DFT results

| Crystal | Symmetry | System | Theory | Remark | Relative enthalpy ΔH vs. the Pmmm polymorph [meV per atom] |
|---|---|---|---|---|---|
| RbPbI2Br | P4/mmm | at 1.5 GPa | LDA | doubtful: it includes the strain energy of another functional's geometry | 33.05 |
| LiSbS2 | P4/mmm | at 4 gigapascals | PBEsol | - | -289.8 |